First-principles data

When an As vacancy near the interface of pseudomorphic In0.5Ga0.5As on InP(001) (6.6 Å into the In0.5Ga0.5As from interface 1, at a site bonded to 2 Ga + 2 In) is calculated with HSE (remark: one site in one model; one charge is only metastable; the defect moves or rebonds away from this site; not converged with the cell's size; this method missed its lab check), the ε_vert(-2→-3) − E_VBM(In0.5Ga0.5As) is 1.23 eV, the Franck-Condon relaxation energy in charge state -3 after the vertical transition from -2 is 0.26 eV, the ε_vert(-3→-2) − E_VBM(In0.5Ga0.5As) is 0.75 eV, the Franck-Condon relaxation energy in charge state -2 after the vertical transition from -3 is 0.22 eV and the 1D configuration coordinate offset ΔQ, charge states -2/-3 is 5.8 amu^½ Å.